Computed values

- Ba2GdCl7 (space group P21/c), absolute temperature 300 K: r2SCAN+rVV10 phonon frequency below which 50% of the heat is carried for a grain size of 100 nm 32 cm⁻¹, phonon frequency below which 90% of the heat is carried for a grain size of 100 nm 146 cm⁻¹
- Mg3Si9B36C (space group R3m): r²SCAN rms thermal displacement of C atoms parallel to c at 298 K 0.052 Å, root mean square atomic displacement (C, ⊥ c, 298 K) 0.056 Å